DFT results

Crystal & Space group & Theory & Formation enthalpy [eV atom⁻¹] & lab value \\
\hline
CuIn11W12O48 & C2/m & r2SCAN+U & -2.04 & - \\
N2 Ni1 O6 & P$\bar{1}$ & r2SCAN+U+rVV10 & -0.53 & N2 Ni1 O6 (phase not stated): formation enthalpy -101.5 kcal/mol (298 K) \\
H1 Li1 O9 S2 Sr2 & P3$_{1}$ & r2SCAN & -2.22 & - \\
K2Na4Ba3O6 & P-3m1 & r2SCAN+rVV10 & -1.91 & - \\
O5 Sb1 V1 & P2$_{1}$/c & r2SCAN+rVV10 & -1.98 & - \\
Li3NbSe4 & Pna21 & r2SCAN+rVV10 & -1.14 & - \\
Al1 Ge1 Mn1 & P4mm & r2SCAN & -0.12 & - \\
N2 O2 Rb1 Y2 Zr1 & R$\bar{3}$m & r2SCAN+rVV10 & -2.50 & - \\
Sr3TeO6 & R-3 & r2SCAN & -2.54 & - \\
Al1 Be1 Cu1 Mg1 S4 & I$\bar{4}$ & r2SCAN & -1.18 & - \\
HgAl2S4 & Fd-3m & r2SCAN & -0.97 & - \\
Ga1 O4 V1 & P$\bar{1}$ & r2SCAN & -2.34 & - \\